conversion of adsorbed ethylcyclopentadiene to surface-bound ethylcyclopentadienyl and atomic hydrogen on Ru(0001), EtCpH: 1-ethylcyclopentadiene; RPBE//rev-vdW-DF2 (remark: not checked against measurements); reaction energy for separately adsorbed reactants and products: -0.60 eV
step in which adsorbed CHCCHCHCCH and adsorbed O react to give adsorbed CHCCHCHCC and adsorbed OH on Mo(111); r2SCAN+rVV10//rev-vdW-DF2 (remark: not checked against measurements); reaction energy for separately adsorbed reactants and products: 0.33 eV